Computed values

Crystal  Symmetry  System  Theory  Result
AlBO₃ (aluminium orthoborate)  No. 14  temperature: 300  PET-MAD, anharmonic (SCPH), on a structure that the potential relaxed and DFT didn't  lowest static phonon frequency in the supercell at 300 K (SCPH, machine-learned potential) 160 1/cm; static frequency of the softest cell-doubling mode at 300 K (SCPH, machine-learned potential) 169 1/cm; σ^A (300 K, SCPH, MLIP, incl. zero-point motion) 0.20; SCPH phonon free energy at 300 K using a machine learning interatomic potential 103.0 meV per atom; SCPH stabilisation temperature with a machine-learned force field 0.0 K; σ^A (300 K, SCPH, MLIP, no zero-point motion) 0.16
BaCu2O2  C222  temperature: 300  PET-MAD, anharmonic (SCPH) (on a structure that the potential relaxed and DFT didn't)  lowest static phonon frequency in the supercell at 300 K (SCPH, machine-learned potential) -10 1/cm; static frequency of the softest cell-doubling mode at 300 K (SCPH, machine-learned potential) -10 1/cm; static frequency of the lowest Γ-point optical phonon, if polar, at 300 K from SCPH with a machine-learned potential 35 1/cm; degree of anharmonicity σ at 300 K from SCPH with a machine-learning potential 0.27; SCPH stabilisation temperature with a machine-learned force field 470 K